Computed values

formula  symmetry  case  method  remark  result
MgZnO$_2$  R-3m  uniaxial [11-20] strain of -1.5%  PET-OMat-S (machine-learned potential)  -  energy relative to the unstrained cell 1.626 meV/atom; uniaxial stress, positive in tension -3.527 GPa
Co$_2$GeSi  P2$_1$  +3% [001]/[010] shear strain  PBEsol  -  energy relative to the unstrained cell 3.502 meV/atom; shear stress 3.333 GPa
CuGaAsBr  I2$_1$2$_1$2$_1$  uniaxial [100] strain of -0.75%  PW91  -  energy relative to the unstrained cell 0.147 meV/atom; uniaxial stress, positive in tension -0.249 GPa
Ba$_2$HgZnO$_4$  P2  under biaxial strain of +3% in the (100) plane  PBE  doubtful  energy relative to the unstrained cell 9.714 meV/atom
zinc-blende SiC  -  under biaxial strain of -3% in the (111) plane  PET-OMAD-S (machine-learned potential)  -  energy relative to the unstrained cell 34.55 meV/atom; mean in-plane stress, positive in tension -18.83 GPa
GaSe  -  isolated sheet, uniaxially strained by -0.5% along a shortest lattice vector  PBE  -  energy relative to the unstrained cell 0.210 meV/atom; uniaxial stress, positive in tension -0.339 N/m
PdSn$_4$  Ccce  -1.5% [001] uniaxial strain, lateral dimensions fixed  SevenNet-l3i5 (machine-learned potential)  -  energy relative to the unstrained cell 1.181 meV/atom; uniaxial stress, positive in tension -1.046 GPa
W2MoS4Se2  -  sheet, -3% biaxial strain in its plane  GFN1-xTB (tight binding)  -  energy relative to the unstrained cell 22.25 meV/atom; mean in-plane stress, positive in tension -4.140 N/m
KSrHfBiO$_6$  F-43m  under biaxial strain of +1.5% in the (001) plane  vdW-DF-cx  -  energy relative to the unstrained cell 6.637 meV/atom; mean in-plane stress, positive in tension 4.732 GPa
InTe  R3m  under biaxial strain of +1.2% in the (0001) plane  PET-OMAD-S+D3(BJ) (machine-learned potential)  -  energy relative to the unstrained cell 1.650 meV/atom; mean in-plane stress, positive in tension 0.694 GPa
Mn$_2$CoNi  P2/m  under biaxial strain of -2.4% in the (001) plane  MEAM (force field)  -  energy relative to the unstrained cell 13.93 meV/atom; mean in-plane stress, positive in tension -8.495 GPa
MoO3-II  P21/m  -0.5% uniaxial strain along [010]  LDA  -  energy relative to the unstrained cell 0.250 meV/atom; uniaxial stress, positive in tension -1.286 GPa
cuprite Cu$_2$O  -  under biaxial strain of +3% in the (001) plane  PBE  -  energy relative to the unstrained cell 3.700 meV/atom
RuAl2  I4/mmm  -1.5% uniaxial strain along [100], other dimensions held  PBEsol  -  energy relative to the unstrained cell 3.180 meV/atom; uniaxial stress, positive in tension -4.948 GPa
ScNbO$_4$  Cmmm  +2.4% [100]/[001] shear strain  PET-OMat-S (machine-learned potential)  -  energy relative to the unstrained cell 2.618 meV/atom; shear stress 2.814 GPa
LaGdB$_{12}$  Fm-3m  +2% [110] uniaxial strain, lateral dimensions fixed  MACE-MPA-0 (machine-learned potential)  -  energy relative to the unstrained cell 3.738 meV/atom; uniaxial stress, positive in tension 5.856 GPa